Formula  Space group  Theory  Result
Cs<sub>4</sub>TiF<sub>10</sub>  C2, no. 5  r²SCAN  formation enthalpy -2.88 eV/atom
ScNbO<sub>4</sub> (scandium niobate)  Pnc2, no. 30  r2SCAN+U  net magnetic moment μ 0.00 μB per atom